GFN1-xTB (tight binding) predicts that body-centered cubic Nb (under biaxial strain of -1.5% in the (001) plane) has an energy relative to the unstrained cell of 2.846 meV/atom and a mean in-plane stress, positive in tension of -1.936 GPa.
PBE gives rock salt BaSe in Fm$\bar{3}$m, cubic (under biaxial strain of +1.5% in the (001) plane) an energy relative to the unstrained cell of 4.191 meV/atom and a mean in-plane stress, positive in tension of 1.217 GPa.
GFN1-xTB (tight binding) gives anatase TiO$_2$ (under biaxial strain of +4.5% in the (110) plane) an energy relative to the unstrained cell of 26.45 meV/atom and a mean in-plane stress, positive in tension of 8.802 GPa.
vdW-DF-cx predicts that gray antimony (Sb) (under biaxial strain of +2% in the (0001) plane) has an energy relative to the unstrained cell of 6.316 meV/atom and a mean in-plane stress, positive in tension of 1.851 GPa.
rigid-ion Morse (force field) predicts that delafossite AlCuO$_2$ in R$\bar{3}$m, rhombohedral (under biaxial strain of +1% in the (0001) plane, other dimensions fixed) has an energy relative to the unstrained cell of 2.361 meV/atom and a mean in-plane stress, positive in tension of 3.765 GPa.
PET-MAD-S 1.6 (machine-learned potential) predicts that spinel Mg$_2$GeO$_4$ (under biaxial strain of +0.75% in the (001) plane) has an energy relative to the unstrained cell of 1.080 meV/atom and a mean in-plane stress, positive in tension of 2.271 GPa.
PBE predicts that cubic Mg$_2$Si (uniaxial strain ε = +3% along [001]) has an energy relative to the unstrained cell of 6.346 meV/atom and a uniaxial stress, positive in tension of 3.134 GPa.
PBEsol predicts that half-Heusler ScNiSb in F-43m (+2.4% uniaxial strain along [001]) has an energy relative to the unstrained cell of 5.735 meV/atom and a uniaxial stress, positive in tension of 4.172 GPa.
r2SCAN+D3(BJ) predicts that Janus SnSSe in P3m1, trigonal (under biaxial strain of +1% in the (0001) plane) has an energy relative to the unstrained cell of 1.946 meV/atom and a mean in-plane stress, positive in tension of 1.405 GPa.
AM05 gives GaBPSb in P3m1, trigonal (uniaxial strain ε = -1.5% along [0001]) an energy relative to the unstrained cell of 3.046 meV/atom and a uniaxial stress, positive in tension of -3.483 GPa.
CHGNet 0.3.0+D3(BJ) (machine-learned potential) predicts that LiI in Fm-3m (+0.75% biaxial strain in the (001) plane) has an energy relative to the unstrained cell of 0.336 meV/atom and a mean in-plane stress, positive in tension of 0.238 GPa.
non-SCC DFTB (tight binding) gives wurtzite BN (under biaxial strain of -2.4% in the (10$\bar{1}$0) plane) an energy relative to the unstrained cell of 18.12 meV/atom and a mean in-plane stress, positive in tension of -20.28 GPa.